Calculated properties

| formula | space group | case | theory | remark | result |
|---|---|---|---|---|---|
| fluorine-functionalized amorphous SiO2 at a coverage of 4.1 F/nm² | - | tricarbonyl(trimethylenemethane)ruthenium adsorbed, supercell area of 1.45 nm² | transition-state theory on r²SCAN+rVV10 | not checked against measurements; one patch of a glass that a learned potential made; the slab has a lower form | Arrhenius activation energy of molecular desorption (250 °C) 0.59 eV; log10 of the prefactor of molecular desorption in s⁻¹ (250 °C) 17.3; log10 of the rate constant of molecular desorption in s⁻¹ (150 °C) 10.3; log10 of the rate constant of molecular desorption in s⁻¹ (250 °C) 11.6; log10 of the rate constant of molecular desorption in s⁻¹ (350 °C) 12.5; log10 of the rate constant of molecular desorption in s⁻¹ (450 °C) 13.1 |
| HfO2 | Pca21 | vacancy of O next to interstitial H, in its lowest form at each charge | HSE06 | its two charges lie on unlike sites or axes; not checked against measurements | transition level above the valence band top at a hydrostatic volume change of -1.5% (-1/-3) 5.584 eV; transition level above the valence band top at a hydrostatic volume change of +1.5% (-1/-3) 5.465 eV; transition level above the valence band top at -2% biaxial strain in the (001) plane (-1/-3) 5.501 eV; transition level above the valence band top at +2% biaxial strain in the (001) plane (-1/-3) 5.497 eV; transition level above the valence band top at -1% strain under uniaxial stress along [100] (-1/-3) 5.495 eV; transition level above the valence band top at +1% strain under uniaxial stress along [100] (-1/-3) 5.542 eV |